With RPBE+D3, we obtain for the CaCdZn(0 1 0) surface [Ima2, No. 46] (16.0-Å-thick slab) a work function Φ of 2.73 eV.
Calculations on the β-strontium disilicide(1 0 0) surface (6.6-Å-thick slab) with optB88-vdW yield a work function Φ of 3.75 eV.
Calculations on the (11-20) surface of La2AgCuSi2 [P-6m2] (8.5 Å film) with PBE+D3 yield a work function Φ of 3.37 eV.
With DFT-PBEsol, we obtain for a (001) thin film of indium metal (≈9 Å thick, In → Al substitution at the outermost In sites) (remark: doubtful) a work function Φ of 4.00 eV.